Simulation summary

LAK on r2SCAN geometries predicts that an O atom (bonded to 3 Ga; 2.54 Å from the defect) at an O vacancy holding one H (charge +1; as H on metal; the missing O was bonded to 3 Ga; nearest metals Ga at 1.8 Å, Ga at 1.8 Å, Ga at 2.2 Å, Ga at 3.5 Å and Ga at 3.9 Å) in amorphous In-Ga oxide (In:Ga = 1:5) (remark: such values missed their lab check; a learned potential made the glass) has a ¹⁷O quadrupole coupling C_Q (eQV_zz/h) of 5.63 MHz.